Mg3P2O8 (Cmce, no. 64) by DFT-PBEsol → formation energy -2.68 eV/atom [experiment: Mg3P2O8 (P21/c): formation enthalpy -3780.7 kJ/mol (298 K)]
Co7AuIn4 (P-6m2, no. 187) by DFT-r2SCAN → volume 15.3 Å³/atom
NiWSb2 (P6_3/mmc, no. 194) by DFT-PBEsol → density of states within about 0.2 eV of the Fermi level 0.419 states/eV per atom, shear modulus (Hill average) 65.94 GPa, Young's modulus (Hill average) 171.8 GPa, elastic constant C11 190.6 GPa, elastic constant C12 102.1 GPa, elastic constant C13 126.3 GPa
Cd2Pb (Fm-3m, no. 225) by DFT-PBEsol (remark: without LO-TO splitting) → highest zone-center phonon 94 cm-1
Li3RhO4 (I4/mmm, no. 139) by DFT-r2SCAN → magnetic moment 0.27 μB/atom
LuPd5Al2 (I4/mmm, no. 139), in the unit cell of NpPd5Al2 by optB86b-vdW → density of states within about 0.2 eV of the Fermi level 0.275 states/eV per atom
Sr2Mg2SiSn (P2_1/m, no. 11), in the unit cell of Sr2Mg2SiGe by HISS → density of states within about 0.4 eV of the Fermi level 0.061 states/eV per atom
HoOF (R-3m) by DD-RSH-CAM → calculated band gap 7.78 eV